First-principles data

| Formula | System | Theory | Remark | Quadrupole coupling C_Q of ¹¹⁵In [MHz] |
|---|---|---|---|---|
| amorphous phase of In-Ga-Zn-O with 1:2:1 cation stoichiometry | In atom (bonded to 5 O at 2.04 to 2.20 Å), defect-free, quenched sample 8 | HSE06 on r2SCAN geometries | such values missed their lab check, which had only other elements; a learned potential made the glass | -307 |